First-principles data

amorphous Al3O3N with one added Co atom, defect charge +3, energetically preferred site of each cell, arithmetic mean over cells by DFT (r2SCAN) (remark: this method missed its lab check; a learned potential made the glass) -> first-neighbour distance of the Co atom 1.80 Å